Zn2SnO4 (P4122) with 12.5% of the Zn sites occupied by Zr (3.1×10²¹ cm⁻³) (periodic neutral impurity centers of point group 1, first coordination shell of 4 O, pristine r2SCAN lattice vectors, non-SOC calculation) was studied in LAK on r2SCAN geometries (remark: not checked against measurements; the host is distorted throughout the cell; another form is close in energy, and other methods may prefer it), where its average energy above the valence band maximum of the Zr d level in the conduction band equals 5.68 eV, its energy above the valence band edge of the bottom of the conduction-band Zr d level equals 4.22 eV, its E_max(Zr d level in CB) − Ev equals 8.62 eV, its occupied fraction of the conduction-band zirconium d level equals 0.0 % and its weight on the Zr site of the Zr d level in the CB equals 47 %.